DFT results

- MnMgC₂O₆ (R3̄), Fe-for-Mn substitution (Fe_Mn), 1 in 4: r2SCAN unit-cell parameter a 4.694 angstrom, c-axis lattice parameter 15.20 angstrom, average nearest-neighbor distance at the 6-coordinate dopant site 2.158 angstrom, relative change in volume per atom -0.723 %
- IrCs₃F₆(010) surface (C2/m), 12.8 Å film: HSEsol+SOC calculated direct band gap 3.095 eV
- Mn₂TiO₆(101̄0) surface (P3̄1m), 12.4 Å film: HSE06 (remark: not the ground state) calculated band gap 1.51 eV
- H3CdSI3 (P1): LDA average electron effective mass 0.27 m0
- Mo₂Ti₂C₃ (R3̄m), neutral Mo monovacancy (V_Mo), 28-atom cell: v2-sregTM average DOS within approximately ±0.4 eV of the Fermi level 0.385 states/eV per atom
- Ni₄CoSc₅(110) surface (P4/mmm), 8.8 Å film: HSE06 (remark: doubtful) E_vac − EF 3.64 eV
- Ni₄Nb₂TaHfSi₈ (I4mm): LDA net spin moment 0.00 μB per atom
- AlGaSb₂(100) surface (Pmn2₁), 4.3 Å film: GW (G0W0 from r2SCAN) calculated band gap 2.73 eV
- Sn₄Pb₄Se₃Te₅ (Cm): r2SCAN+rVV10 (remark: doubtful: it includes the strain energy of another functional's geometry) formation energy -0.44 eV/atom
- Ta2C (P-31m), (10-10) surface, 10.9 Å film: HSE06 calculated band gap 0.00 eV [expt.: bulk Ta2C (hexagonal): band gap = 0 eV (metallic, no gap)]
- AlGa₂InIrCa(001) surface (Pmma), 21.3 Å film: optB88-vdW (remark: doubtful: it includes the strain energy of another functional's geometry) specific surface energy 1.07 J/m^2
- Sc3Cu4Sn2 (P31m), neutral Cu vacancy (6-fold site), 27-atom cell: r2SCAN+SOC average DOS within approximately ±0.4 eV of the Fermi level 0.581 states/eV per atom
- Au₅Sc(010) surface (C2/m), 6.1 Å film: r2SCAN (remark: doubtful: it includes the strain energy of another functional's geometry) specific surface energy 1.16 J/m^2
- NiSrO₃ (Pnma): PBEsol+DMFT largest paramagnetic-state d-shell local moment at long times 0.084 μ_B, largest instantaneous d-shell magnetic moment 1.221 μ_B, quasiparticle mass enhancement 1.188
- VCl₃ (P3̄1m), 2D form, 1 layer: HSE06+D3 net spin moment 0.50 μB per atom
- B20 RuGe, Os-for-Ru substitution (Os_Ru), 1 in 16: PBEsol calculated energy of the lowest unoccupied state relative to the highest occupied state 0.120 eV
- FeNb₂B₂ (P4/mbm), neutral Fe monovacancy (V_Fe), 30-atom cell: PBEsol average nearest-neighbor outward relaxation at the defect site 0.077 angstrom, maximum host-atom displacement 0.079 angstrom
- SnWF₅ (C2/c): r2SCAN formation energy -2.07 eV/atom
- PNO (Cc), F-for-O substitution (F_O), 1 in 12: PBEsol substitution energy 2.04 eV
- VLi₂GeO₅ (P4/nmm), Sn-for-Ge substitution (Sn_Ge), 1 in 4: r2SCAN+rVV10 calculated widest band gap in the vicinity of the Fermi level 1.821 eV, calculated energy of the lowest unoccupied state relative to the highest occupied state 1.098 eV
- AlNbTiC (P3̄m1): r2SCAN unit-cell parameter a 3.080 angstrom, c-axis lattice parameter 13.86 angstrom
- Al₅Ag₄ (I4/mmm): r2SCAN unit-cell parameter a 8.599 angstrom, c-axis lattice parameter 4.023 angstrom, mass per unit volume 6.324 g/cc, mean distance to the closest neighbouring atom 2.792 angstrom, shortest interatomic distance 2.776 angstrom
- V₂Bi₄O₁₁ (P1̄), W-for-vanadium substitution (W_V), 1 in 4: HISS (remark: doubtful) calculated widest band gap in the vicinity of the Fermi level 3.099 eV
- ThBaSb₂(112̄0) surface (R3̄m), 11.5 Å film: HSE06 calculated direct band gap 0.358 eV
- Ga₃Cu₂NiZrSc₂ (Amm2): vdW-DF3-opt1 calculated band gap 0.00 eV
- TiVO4 (P21/m), (010) surface, 11.0 Å film: HISS net spin moment 0.17 μB per atom
- Ga₄NAs₂Sb(100) surface (I4̄2m), 13.8 Å film: PBEsol specific surface energy 0.96 J/m^2
- GaZn₃Ca₂Ge₄ (C222), Bi-for-Ge substitution (Bi_Ge) (site 1 of 3), 1 in 12: LDA average DOS within approximately ±0.4 eV of the Fermi level 0.247 states/eV per atom
- L21 AlRu₂Nb, Ga-for-Ru substitution (Ga_Ru), 1 in 16: OFR2 substitution energy 1.96 eV
- Zn₃Pt(100) surface (I4/mmm), 9.3 Å film: HSE06 (remark: doubtful: it includes the strain energy of another functional's geometry) specific surface energy 1.38 J/m^2
- Ir₂LaGeSi (I4mm), neutral Ir-on-Si antisite (Ir_Si), 25-atom cell: r2SCAN average DOS within approximately ±0.4 eV of the Fermi level 0.385 states/eV per atom
- RuTa₂ (P4/mmm): r2SCAN+D3(BJ) average DOS within approximately ±0.2 eV of the Fermi level 0.748 states/eV per atom